Simulation summary

| formula | case | functional | initial-state Mo-C bond length for the ligand that is lost [Å] | total Wiberg-Mayer bond order to the leaving ligand | relaxed force constant of the bond that breaks [N/m] | q_Bader(leaving ligand) in the reactant [e] | vertical bond dissociation energy, electronic energy only [kJ mol⁻¹] |
|---|---|---|---|---|---|---|---|
| gas-phase reaction MoPhF5 → MoF5 + Ph | - | PBE0-D3(BJ) | 2.106 | 0.87 | 179 | -0.07 | 252 |
| gas-phase reaction Mo(CF3)F5 → MoF5 + CF3 | - | PBE0-D3(BJ) | 2.222 | 0.68 | 190 | -0.19 | 157 |
| gas-phase reaction Mo(iBu)Cl5 → MoCl5 + iBu | - | PBE0-D3(BJ) | 2.215 | 0.75 | 128 | 0.11 | 184 |
| gas-phase reaction Mo(CO)5(thf) → Mo(CO)4(thf) + CO | thf: tetrahydrofuran | PBE0-D3(BJ) | 2.041 | 0.83 | 198 | -0.27 | 189 |
| gas-phase reaction MoCpEt(CO)3 → MoCpEt(CO)2 + CO | - | PBE0-D3(BJ) | 1.968 | 0.99 | 283 | -0.28 | 233 |
| gas-phase reaction Mo(CO)5(PF3) → Mo(CO)4(PF3) + CO | - | PBE0-D3(BJ) | 2.049 | 0.80 | 207 | -0.22 | 195 |